Calculated properties

Calculations on Si5GeN8 (Pm) (+3% biaxial strain in the (001) plane, other dimensions held) with DFT (LDA) yield a hole mass (harmonic mean over directions) of 1.020 m_e.